SevenNet-l3i5+D3(BJ) (machine-learned potential) run on TaCa₂Na₃O₆ (Fddd), substitutional S on the O site (site 1 of 2), 1/12 substitution finished: substitution energy = 3.13 eV
vdW-DF3-opt1 run on dinickel silicide(111) surface (Fm3̄m), 9.1 Å thick layer finished: computed band-gap energy = 0.00 eV [expt.: bulk Ni2Si (Pnma): band gap = 0 eV (metallic, no gap)]
PBEsol run on ordered PtSe₀.₂₅S₀.₇₅ (Pm3̄m) (remark: doubtful) finished: E_f = -0.03 eV/atom
r2SCAN run on Ti2NbSi6 (C222), (001) surface, 19.7 Å film finished: surface energy σ = 2.06 J m-2
HSE06 run on Al₃PdRh₂ (P4/mmm), substitutional Au on the Pd site, 1/4 substitution finished: D(E) averaged from about 0.4 eV below to about 0.4 eV above E_F = 0.219 states/eV per atom
HSE06 run on chalcopyrite copper gallium diselenide, substitutional Ir on the Ga site, 1/8 substitution finished: computed largest gap near E_F = 0.541 eV, computed energy gap between occupied and unoccupied states = 0.000 eV [expt.: undoped CuGaSe2 (chalcopyrite, I-42d): band gap = 1.68 eV (300 K)]
HSE12s run on ordered LaIn₀.₂₅Ga₀.₇₅(112̄0) surface (R3̄m), 5.3 Å thick layer (remark: doubtful: it includes the strain energy of another functional's geometry) finished: surface energy σ = 0.83 J m-2
r2SCAN run on Cu₆NiPt₅ (Immm) finished: unit cell dimension a = 3.804 Å, cell parameter along the b axis = 7.247 Å, c-axis lattice parameter = 11.42 Å